DFT results

Crystal & Symmetry & Case & Theory & Result \\
\hline
GaB$_3$P$_4$ & P-43m, No. 215 & - & PBEsol & formation enthalpy -0.2 eV/atom \\
beta-Si3N4 & P63/m & (0001) surface, 7.2 Å film & LAK & IP 5.9 eV \\